rutile SnO2, (Ta_Sn–N_O) defect complex, lowest-energy configuration for each charge state | DD-r2SCAN (remark: the pair may not be bound; not checked against measurements) | Ω_rel for q = +1 with E_F at the valence-band maximum 1.3 Å3 | relaxation volume at charge +1, Fermi level at the bottom of the conduction band 9.9 Å3